| crystal | symmetry | case | functional | remark | result |
|---|---|---|---|---|---|
| InGa₂As₃ (indium gallium arsenide) | Imm2, No. 44 | +1% biaxial strain in the (010) plane | rev-vdW-DF2 | doubtful: the pseudopotential, basis or grid may have caused an error | lowest optical phonon at the zone centre (negative if imaginary) -37.17 cm⁻¹ |
| CdIn₂GeO₆ | P6̄m2, No. 187 | - | DFT (PBE) | - | volume 13.7 Å³/atom |
| K₆MnSe₄ (potassium manganese selenide) | P6₃mc, No. 186 | no spin | DFT (PBEsol) | - | energy relative to the ferromagnetic start 2589 meV per Mn atom |
| Fe₂CoPtB₂ (iron cobalt platinum boride) | Cm, No. 8 | - | SevenNet-0 (machine-learned potential) | - | bulk modulus 226 GPa |